Simulation summary

Calculations on the (Al_Zn + V_O) complex in ZnGaInO4 (P2/m) (ordered cation arrangement, O site bonded to 3 In and 1 Zn at 2.12 Å on average, net magnetization 0 μB (q = +3), 1 μB (q = +2)) with DD-r2SCAN (remark: one charge is never the lowest (negative U); the pair isn't bound at some charges) yield a (2+/3+) charge transition level above the VBM of 3.09 eV and a (2+/3+) charge transition level below the CBM of 1.00 eV. Calculations on the etch step (*Si)Si(OH)3 + H2O(g) → *SiH + Si(OH)4(g) (H2O breaking the last Si-Si back bond) on Si(111) with one H on each top Si atom (A = 1.15 nm² per surface cell) with RPBE//r2SCAN+rVV10 (remark: r2SCAN+rVV10 missed its lab check on barriers; the reference surface relaxed to a lower form) yield a reaction barrier with respect to the adsorbed reactant of 1.42 eV, a ΔETS (relative to the separated reactants) of 1.22 eV and a reverse barrier from the adsorbed products of 2.11 eV.